First-principles data

Calculations on the reaction O-H* + Cu(hfac)2 → O-Cu(hfac)* + Hhfac (Cu(hfac)2 = bis(hexafluoroacetylacetonato)copper) at a full inhibitor layer of (dimethylamino)trimethylsilane (bound by SiMe3(NMe2) + H* → SiC3H9* + C2H7N; 2.8 per nm²), less one molecule per cell, on amorphous SiO2 surface with an OH density of 4.1 nm⁻² (cell footprint 1.45 nm², gas pressure set to 10 Pa) with transition-state theory on HSE06-D3(BJ)//r2SCAN+rVV10 (remark: not checked against measurements; an unconfirmed saddle; one patch of a glass that a learned potential made; the slab has a lower form; with estimated vibrations) yield a log10 of the net rate per site in s⁻¹ at 150 °C, ignoring competing reactions of -8.3, a log10 of the net rate per site in s⁻¹ at 250 °C, ignoring competing reactions of -7.2 and a log10 of the net rate per site in s⁻¹ at 350 °C, ignoring competing reactions of -6.4.

With transition-state theory on r2SCAN+rVV10, we obtain for the reaction O-H* + HfCl4 → O-HfCl3* + HCl at a full inhibitor layer of FC6H4NH2 (bound by FC6H4NH2 + OH* → C6H5NF* + H2O; 3.3 per nm²) on amorphous HfO2 surface with an OH density of 6.7 nm⁻² (cell footprint 1.19 nm², gas pressure set to 10 Pa) (remark: not checked against measurements; from a constrained structure, not a true saddle; one patch of a glass that a learned potential made; the top may be a constrained point on the way into the layer; with estimated vibrations) a log10 of the net rate per site in s⁻¹ at 150 °C, ignoring competing reactions of 2.9, a log10 of the net rate per site in s⁻¹ at 250 °C, ignoring competing reactions of 2.2 and a log10 of the net rate per site in s⁻¹ at 350 °C, ignoring competing reactions of 1.8.